{"formula": "Cd2TeS", "sg": "I-42d", "xc": "r²SCAN+rVV10", "calculated bandgap energy [eV]": 1.18}